Calculated properties

formula & space group & case & functional & remark & formation energy E$_{f}$ [eV] \\
\hline
GaPt$_{3}$Sr$_{4}$ & Pmm2 & neutral Sr monovacancy (V$_{\mathrm{Sr}}$) (next to 6 Pt), 32 atoms per supercell, pure elements as reference & BLYP & doubtful: it includes the strain energy of another functional's geometry & 3.06 \\
AlGaScN$_{3}$ & Cmc2$_{1}$ & neutral Sc monovacancy (V$_{\mathrm{Sc}}$), 24 atoms per supercell, pure elements as reference & HSE06 & doubtful: it includes the strain energy of another functional's geometry & 9.64 \\
Al$_{4}$CuRuW$_{2}$ & Pmm2 & neutral Cu-on-Al antisite defect (Cu$_{\mathrm{Al}}$) (next to 8 Al and 4 W), 32 atoms per supercell, pure elements as reference & HSE06 & doubtful: it includes the strain energy of another functional's geometry & 1.52 \\
In4GaAlN6 & P3 & neutral In vacancy (site 1 of 2), 36-atom cell, from the pure elements & PBEsol & - & 6.40 \\
BiMoF$_{6}$ & R$\bar{3}$ & neutral Mo-on-Bi antisite defect (Mo$_{\mathrm{Bi}}$), 32 atoms per supercell, pure elements as reference & LDA & doubtful: it includes the strain energy of another functional's geometry & 0.76 \\
RhAl5 & I4/mcm & neutral Al vacancy (2-fold site), 48-atom cell, Al-rich & PBEsol & - & 1.68 \\
Ni$_{3}$Mg$_{2}$Si & R$\bar{3}$m & neutral Mg-on-Ni antisite defect (Mg$_{\mathrm{Ni}}$), 24 atoms per supercell, pure elements as reference & LDA & - & 1.97 \\
ZrGaAl2 & P4/mmm & neutral Zr vacancy, 32-atom cell, from the pure elements & r2SCAN & doubtful & 1.50 \\
Sn$_{3}$HfSSe$_{7}$ & P3m1 & neutral Se monovacancy (V$_{\mathrm{Se}}$) (site 4 of 7), 36 atoms per supercell, pure elements as reference & MACE-MPA-0+D3(BJ) (machine-learned potential) & - & 1.30 \\
PdSrSb & P6$_{3}$/mmc & neutral Sr-on-Sb antisite defect (Sr$_{\mathrm{Sb}}$), 24 atoms per supercell, pure elements as reference & PBEsol & doubtful & 2.24 \\
CsClF$_{6}$ & R$\bar{3}$ & neutral Li interstitial defect (Li$_{\mathrm{i}}$), 24 atoms per supercell, pure elements as reference & r2SCAN+D3(BJ)-ATM & doubtful: it includes the strain energy of another functional's geometry & -4.10 \\
ordered Hf$_{0.6}$Ti$_{0.4}$S$_{0.8}$Se$_{1.2}$ & - & neutral S monovacancy (V$_{\mathrm{S}}$) (site 2 of 4) in a sheet, 30 atoms per supercell, pure elements as reference & PBEsol & - & 2.77 \\
ordered GaP$_{0.375}$As$_{0.25}$Sb$_{0.375}$ & P3m1 & neutral interstitial P (P$_{\mathrm{i}}$), 48 atoms per supercell, pure elements as reference & r2SCAN+rVV10 & doubtful: it includes the strain energy of another functional's geometry & 2.01 \\
Ag$_{5}$Pt & P4/mmm & neutral Ag monovacancy (V$_{\mathrm{Ag}}$) (site 3 of 3), 24-atom host supercell, Pt-rich regime & r2SCAN+D3(BJ)-ATM & - & 1.17 \\
Sr2ZrAlO6 & Fm-3m & neutral Zr vacancy, 40-atom cell, from the pure elements & PET-OMat-S (machine-learned potential) & - & 15.34 \\
Y2Pt8P & Cm & neutral Pt vacancy (site 2 of 5), 33-atom cell, from the pure elements & PBEsol & - & 1.88 \\